compound	space group	case	method	remark	result
Pt2Ge5	C2/c, no. 15	N interstitial	r²SCAN	with the framework broken	E_b of one added N atom -1.44 eV
nickel(II) perchlorate (Ni(ClO4)2)	R-3, no. 148	-	r2SCAN+U	-	volume 13.3 A^3/atom